First-principles data

compound; space group; system; functional; remark; ω_max(Γ) [cm-1]
NbPt2; Immm; +0.8% biaxial strain in the (001) plane; PBEsol; without LO-TO splitting; 191
MgAs2O6; C2/m; on the lattice of MgV2O6; PBEsol; without LO-TO splitting; 931
CoAuCu; P3m1; -; HSE06; without LO-TO splitting; 222
rhombohedral ZnMgSe2; R3m; -; PBEsol; without LO-TO splitting; 293
MoNi4; I4/m; -3% biaxial strain in the (001) plane; SevenNet-0 (machine-learned potential); without LO-TO splitting; 266
rhombohedral AgAu2Si; R-3m; -; MACE-MPA-0 (machine-learned potential); "doubtful: it relaxed to a cell whose proportions differ from the given one's by over 8%; without LO-TO splitting"; 272
B3 BeS; -; +2% isotropic strain within the (110) plane; r2SCAN; without LO-TO splitting; 553
Mg4PtCuGe2; P-6m2; -; PET-OMat-S (machine-learned potential); without LO-TO splitting; 308
monoclinic SnBr2; C2/m; -; r²SCAN+rVV10; without LO-TO splitting; 165
GaAl2BN4; I-42m; -3% biaxial strain in the (001) plane; r2SCAN; without LO-TO splitting; 832
orthorhombic AgSrAsO4; Cmcm; -; r2SCAN; without LO-TO splitting; 835
tetragonal Ni3ScMg2; P4/mmm; -; MACE-MPA-0 (machine-learned potential); without LO-TO splitting; 293
tetragonal AuNbZr2; P4/mmm; -; PBEsol; without LO-TO splitting; 203
orthorhombic Ga2InBAs4; Pmm2; -; PBEsol; without LO-TO splitting; 549
rhombohedral ZrLa2MgO6; R3; -; r2SCAN; "doubtful; without LO-TO splitting"; 704
tetragonal SnCdZnMgSe4; I-4; -; HSE06; without LO-TO splitting; 254
rhombohedral InNa2AsI6; R3; -; r2SCAN; without LO-TO splitting; 154
tetragonal InScY2O; P4/mmm; -; SevenNet-l3i5 (machine-learned potential); without LO-TO splitting; 290
hexagonal PbFe3Si2; P-6m2; -; r2SCAN; without LO-TO splitting; 317
Cu2CdGeS2Se2; Fmm2; -; PBEsol; without LO-TO splitting; 334
tetragonal AgNbHf; P4/nmm; -; HSE06; without LO-TO splitting; 227
monoclinic ZnCd5SeS3Te2; Cm; -3% biaxial strain in (010), no Poisson relaxation; PBEsol; without LO-TO splitting; 321
trigonal Al3Cu2; P-3m1; +2% uniaxial strain parallel to [11-20]; PET-MAD-S 1.6 (machine-learned potential); without LO-TO splitting; 361
rhombohedral Cu4MgS3Te2; R3m; -; r2SCAN; without LO-TO splitting; 327